Computed values

O3 on the bare Ta-terminated θ-TaN(0001) surface, coverage 1.12 per nm², reacted: split into 3 × O (on Ta), 2 O-O bonds opened by rev-vdW-DF2 (remark: the surface is metastable, as it has a lower form) → shortest bond from adsorbate O to surface Ta 2.01 Å